atomic Al on Mo(321) | r2SCAN+rVV10//rev-vdW-DF2 (remark: the same calculation in rev-vdW-DF2 missed its lab check) | ΔE_form vs. Al(s): -1.30 eV
P at the symmetric (10-11)[1-210] tilt GB in Ru (hcp), solute coverage of 1.52 nm⁻² | RPBE (remark: the same calculation in r2SCAN missed its lab check) | solute segregation energy from its most stable site in bulk Ru to the most favourable segregation site (negative for exothermic segregation): -1.05 eV
S substituting for Al at the metastable form of the coincidence interface of NiAl(110) with N-terminated wurtzite AlN(000-1), Γ = 1/0.93 atoms/nm², 8:11 interface supercell, twisted by 12.4°, AlN lattice strained 3.7% and -2.7% | DFT-PBEsol (remark: the same calculation in r2SCAN missed its lab check; an idealized interface, with no sites tried inside the AlN; the clean interface may be only metastable; the conductor would break within itself first; the fracture surfaces are metastable) | Rice-Wang change in work of separation per solute atom, solute on the NiAl fracture surface (negative if embrittling): -1.49 eV
dissociation of adsorbed Ta(CH3)3 into adsorbed Ta(CH3)2 and CH3 on the Al-terminated Al3Ta(110) surface | RPBE//rev-vdW-DF2 (remark: the saddle has no imaginary mode on a rigid slab) | activation energy from the adsorbed reactant: 0.50 eV